Computed values

r2SCAN+rVV10 with HSE06 band edges gives Sn (100) in contact with rock salt-structured KBr (110) an electron barrier of 2.51 eV.